First-principles data

r2SCAN meta-GGA run on FeMn₅ [C2/m] finished: plasma frequency = 3.18 eV, rms band velocity at the Fermi level = 2.79 ×10⁵ m/s, ρ0 × λ = 14.9 ×10⁻¹⁶ Ω m², minimum plasma frequency = 2.38 eV, largest principal value of ωp = 3.88 eV, best-axis ρλ = 11.4 ×10⁻¹⁶ Ω m²
r2SCAN+U run on BaNiP2O7 [P-1] finished: bandgap pressure coefficient αP = 10.9 meV/GPa, computed ∂Eg/∂(ln V) = -0.60 eV, computed volume deformation potential of the minimum direct band gap = -0.78 eV, log-log slope of magnetic moment versus volume = 0.01, bulk modulus of elasticity = 55.4 GPa
r2SCAN+U run on Rb3NiO3 [C2/m] finished: me* (DOS) = 15 m_e, NC (300 K) = 1.4e+21 cm^-3, energy distance to the next-lowest conduction band with the same spin orientation = 0.03 eV, effective hole mass = 8.3 m_e, mh* (DOS) = 6.3 m_e, effective density of states in the valence band at 300 K = 4e+20 cm^-3
r2SCAN meta-GGA run on YSrS₂ [P4/mmm] finished: NN Sr–S separation = 2.88 Å, NN Y–S separation = 2.88 Å
r2SCAN meta-GGA run on Tl₂SeCl₂F₄ [I4/mmm] finished: energy separation between the two highest valence bands = 0.43 eV
r2SCAN meta-GGA run on Co₅HfSc₄ [P4/mmm] finished: total magnetic moment per atom = 0.17 μB per atom
r2SCAN+U run on NaV2Cl6 [C2/m] finished: V/N = 23.2 A^3/atom
r2SCAN+U run on VMnBaF₇ [C2/c] finished: number of electrons in occupied 5p states per Ba atom = 6.0, centre of gravity of the occupied Ba 5p states with respect to the top of the valence band = -11.20 eV, number of electrons in occupied 3d states per Mn atom = 5.1, centre of gravity of the occupied Mn 3d states with respect to the top of the valence band = -1.93 eV, number of electrons in occupied 3d states per V atom = 2.9, centre of gravity of the occupied V 3d states with respect to the top of the valence band = -2.44 eV
r2SCAN meta-GGA run on Sn₃InNi₄Y₂ [P4̄m2] finished: bandwidth of hyperbolic dispersion = 0.00 eV, average interband ε₂ between 800 and 2500 nm = 23
r2SCAN meta-GGA run on NbTiCu₆Se₈ [P4̄2m] finished: NN Ti–Se separation = 2.41 Å, NN Cu–Se separation = 2.43 Å, NN Nb–Se separation = 2.44 Å
r2SCAN meta-GGA run on Sc₆C₂O₂N [C2/m] finished: number of electrons in occupied 2p states per N atom = 4.2, mean energy of the filled nitrogen 2p states measured from the Fermi level = -4.02 eV
r2SCAN meta-GGA run on YPt2In [P21/m] finished: intensity reflection coefficient at 450 nm = 54 %, intensity reflection coefficient at 550 nm = 57 %, intensity reflection coefficient at 633 nm = 57 %, intensity reflection coefficient at 650 nm = 57 %
r2SCAN meta-GGA run on Cu₃GdBa₂O₇ [Pmmm] finished: single-crystal elastic constant C44 = 59.0 GPa, single-crystal elastic constant C55 = 47.9 GPa, single-crystal elastic constant C66 = 93.2 GPa
r2SCAN meta-GGA run on RhAg2Au8 [C2/m] finished: N(EF) = 0.34 per eV per atom
r2SCAN+U run on MgVC₂O₆ [R3̄] finished: ⟨μ_spin(V)⟩ including induced moments = 3 μB
r2SCAN meta-GGA run on PtAgF₆ [C2/m] finished: heat of formation = -1.45 eV atom⁻¹